Calculated properties

r2SCAN+D4+SOC run on SiCl2F3I (Cmce), at 2 GPa finished: directional harmonic mean hole mass ⟨1/mh*⟩⁻¹ = 1.160 m₀
DFT (PBEsol) run on SrHfPb2O6 (P4mm) (remark: doubtful) finished: directional harmonic mean hole mass ⟨1/mh*⟩⁻¹ = 1.873 m₀
DFT (PBEsol) run on Ba2GeSe4 (P21/m) finished: directional harmonic mean hole mass ⟨1/mh*⟩⁻¹ = 0.362 m₀
DFT (r2SCAN) run on Li8WSe3O16 (P2) (remark: doubtful) finished: directional harmonic mean hole mass ⟨1/mh*⟩⁻¹ = 4.126 m₀